DFT results

Compound	System	Method	Remark	Result
Ru80P20, amorphous phase	NM calculation	r2SCAN meta-GGA	a learned potential made the glass	mean Bader charge of P -0.18 e; mean Bader charge of Ru 0.04 e
tetragonal (P42/nmc) Hf0.5Zr0.5O2 with P on 12.5% of the cation sites and compensating vacancies on 3.12% of the cation sites	stress-free, one quasi-random Zr14Hf13P4O64 cell	r²SCAN+rVV10	the tetragonal cell is distorted, and is tetragonal only on average	average Bader charge of P 3.87 e; average Bader charge of Hf 2.73 e; average Bader charge of Zr 2.69 e; average Bader charge of O -1.39 e